{"formula": "(100)-oriented Y2Ni2Ge surface", "sg": "Immm", "case": "8.2 Å thick film", "xc": "r2SCAN meta-GGA", "density of states within about 0.2 eV of the Fermi energy [states/eV per atom]": 0.680}
{"formula": "(110)-oriented rocksalt TiN surface", "sg": "Fm-3m", "case": "4.5 Å thick film", "xc": "DFT-LDA", "density of states within about 0.2 eV of the Fermi energy [states/eV per atom]": 0.541}
{"formula": "(001)-oriented NaCl-type HfC surface", "case": "11.6 Å thick film", "xc": "rVV10", "density of states within about 0.2 eV of the Fermi energy [states/eV per atom]": 0.149}
{"formula": "HfTi3", "case": "(0001)-oriented film, ~9 Å thick, outermost Hf replaced by Al", "xc": "r2SCAN meta-GGA", "density of states within about 0.2 eV of the Fermi energy [states/eV per atom]": 1.003, "spin polarisation in the vicinity of the Fermi level [%]": -0.44, "largest local magnetic moment (spin contribution) [Bohr magnetons]": 0.872}